Simulation summary

Task: estimate the r2SCAN+rVV10 result for single Na atom on freestanding pristine monolayer 1H-WSe₂ (where it lands, in a periodic sheet of 81 atoms) (remark: the spin state depends on the k-mesh).
Answer: HOMO level, with the atom-side vacuum level as zero -3.01 eV and ε_LUMO relative to E_vac on the atom's side -2.93 eV

Q: What does r2SCAN+rVV10 give for single Zr atom on freestanding pristine monolayer 1H-MoS₂ (where it lands, in a periodic sheet of 81 atoms)?
A: The HOMO level, with the atom-side vacuum level as zero is -4.49 eV and the ε_LUMO relative to E_vac on the atom's side is -3.84 eV.

Q: What does r2SCAN+rVV10 give for one Ca atom on free-standing monolayer 1H-WS2 with one W vacancy (where it lands, in a periodic sheet of 80 atoms)?
A: The HOMO level, with the atom-side vacuum level as zero is -4.51 eV and the ε_LUMO relative to E_vac on the atom's side is -4.13 eV.

Q: What does HSE06+rVV10 on r2SCAN+rVV10 geometries give for Y single atom on divacancy-defective freestanding h-BN monolayer (where it lands, in a periodic sheet of 70 atoms)?
A: The HOMO level, with the atom-side vacuum level as zero is -3.32 eV and the ε_LUMO relative to E_vac on the atom's side is -2.39 eV.

Q: What does HSE06+rVV10 on r2SCAN+rVV10 geometries give for single Ca atom on free-standing ML 1H-MoS₂ with an in-plane S divacancy, both vacancies in the top face at adjacent sites (where it lands from above, in a periodic sheet of 79 atoms)?
A: The HOMO level, with the atom-side vacuum level as zero is -5.12 eV and the ε_LUMO relative to E_vac on the atom's side is -4.09 eV.

Task: estimate the r2SCAN+rVV10 result for one K atom on free-standing monolayer 1T-HfS2 with two S vacancies, one in each face and as close as they can be (where it lands, in a periodic sheet of 46 atoms).
Answer: HOMO level, with the atom-side vacuum level as zero -4.04 eV and ε_LUMO relative to E_vac on the atom's side -3.92 eV

Task: estimate the r2SCAN+rVV10 result for lone Sb atom on a substrate-free pristine hexagonal bilayer SiO₂ membrane (where it lands, in a periodic sheet of 84 atoms).
Answer: HOMO level, with the atom-side vacuum level as zero -5.74 eV and ε_LUMO relative to E_vac on the atom's side -2.99 eV

Task: estimate the HSE06+rVV10 on r2SCAN+rVV10 geometries result for individual Ru atom on a free-standing 1H-MoS₂ membrane with a single-atom Mo vacancy (where it lands, in a periodic sheet of 80 atoms).
Answer: HOMO level, with the atom-side vacuum level as zero -5.83 eV and ε_LUMO relative to E_vac on the atom's side -5.01 eV